Calculated properties

## K2NiF4-type Sr2FeO4, up-down-up-down spin configuration
DFT (LDA) results
magnetic moment per atom: 0.00 μ_B/atom

## C4H9NS3 (P2_12_12_1)
r2SCAN+D4 results
average volume per atom: 12.1 Å3/atom